First-principles data

1. (110) Na₇NbO₆ surface (space group P2₁3): DFT (r2SCAN) surface energy per unit area 0.53 J/m²
2. Mn4Ni3Cu8Au (space group P4/mmm): DFT (r2SCAN) B_0 148 GPa
3. La2NbO4 (space group I4/m): r2SCAN+rVV10 ρ 6.18 g cm⁻³, decomposition energy (negative if stable) 97 meV atom⁻¹, energy of cohesion 7.06 eV atom⁻¹
4. AgGeF₃ (space group P2₁3): DFT (r2SCAN) ρ 4.48 g cm⁻³, decomposition energy (negative if stable) 44 meV atom⁻¹, energy of cohesion 3.78 eV atom⁻¹
5. ScSn₂Bi₃ (space group Pm): r2SCAN+rVV10 volume per atom 32.6 Å3/atom
6. CoSnWO₆ (space group P2/c): r2SCAN+U+rVV10 magnetic moment 0.00 μB per atom
7. Sc₆Ni₃P₄S₂ (space group Cmcm): r2SCAN, harmonic lowest Γ-point optical phonon frequency (r2SCAN, negative if imaginary) 47 cm^-1, highest zone-centre mode frequency from r²SCAN, neglecting LO–TO splitting 432 cm^-1, r2SCAN frequency of the softest cell-doubling mode (imaginary shown as negative) 46 cm^-1, softest unstable phonon frequency calculated with the r2SCAN functional (negative, or 0 if there is none) 0 cm^-1, max. phonon freq. (r2SCAN) 445 cm^-1, avg. phonon freq. (DFT, r2SCAN) 234 cm^-1
8. GaAlV₄O₈ (space group I4̄m2): r2SCAN+U largest local moment 1.82 μ_B, μ_0M_s 0.00 T, energetic preference for ferromagnetism over the lowest-lying alternative ordering -182 meV per magnetic atom